We ran r2SCAN on Au2 Cu8 Si1 in C2/m and found that its energy of fluorine adsorption with the regularized-restored SCAN (r²SCAN) functional is -0.745 eV.
When a (111)-oriented surface of fcc cobalt is calculated with r2SCAN, the energy of fluorine adsorption with the regularized-restored SCAN (r²SCAN) functional is -0.787 eV.
We ran r2SCAN on a (001)-oriented surface of B2 Dy1 Fe5 in Immm (slab: large) and found that its energy of fluorine adsorption with the regularized-restored SCAN (r²SCAN) functional is -3.049 eV.
We ran r2SCAN on Ta2Au in P42/mnm (remark: −2.20 eV on another face) and found that its energy of fluorine adsorption with the regularized-restored SCAN (r²SCAN) functional is -2.631 eV.
We ran r2SCAN on the (001) surface of Sm2Ru in Pnma and found that its energy of fluorine adsorption with the regularized-restored SCAN (r²SCAN) functional is -2.79 eV.
When a (111)-oriented surface of Fe1 Ni7 in Fm-3m is calculated with r2SCAN, the energy of fluorine adsorption with the regularized-restored SCAN (r²SCAN) functional is -0.748 eV.
When a (11-20)-oriented surface of Ga1 Ti2 in P6₃/mmc is calculated with r2SCAN, the energy of fluorine adsorption with the regularized-restored SCAN (r²SCAN) functional is -2.966 eV.
We ran r2SCAN on a (10-14)-oriented surface of C2 Hf1 Ta1 in R-3m and found that its energy of fluorine adsorption with the regularized-restored SCAN (r²SCAN) functional is -1.466 eV.
When the (10-1) surface of Nb3NiSi3 in C2/m (slab: large) is calculated with r2SCAN, the energy of fluorine adsorption with the regularized-restored SCAN (r²SCAN) functional is -1.85 eV.
When a (100)-oriented surface of Cu3 Th1 in Cmcm (slab: large) is calculated with r2SCAN, the energy of fluorine adsorption with the regularized-restored SCAN (r²SCAN) functional is -2.765 eV.
We ran r2SCAN on a (0001)-oriented surface of Ti₂InN MAX phase (slab: large) and found that its energy of fluorine adsorption with the regularized-restored SCAN (r²SCAN) functional is -3.013 eV.
When Nb5Ga3 in I4/mcm is calculated with r2SCAN (remark: −2.07 eV on another face), the energy of fluorine adsorption with the regularized-restored SCAN (r²SCAN) functional is -2.431 eV.
We ran r2SCAN on a (0001)-oriented surface of D019 Ti₃Ga and found that its energy of fluorine adsorption with the regularized-restored SCAN (r²SCAN) functional is -3.265 eV.
We ran r2SCAN on a (102)-oriented surface of Al2 Ir1 Mn1 in P4/mmm and found that its energy of fluorine adsorption with the regularized-restored SCAN (r²SCAN) functional is -1.761 eV.
When a (0001)-oriented surface of Fe3 Si1 Zr2 in P6₃/mmc is calculated with r2SCAN, the energy of fluorine adsorption with the regularized-restored SCAN (r²SCAN) functional is -2.248 eV.
When Ti9O2N4 in C2/m (slab: large) is calculated with r2SCAN (remark: −2.49 eV on another face), the energy of fluorine adsorption with the regularized-restored SCAN (r²SCAN) functional is -2.276 eV.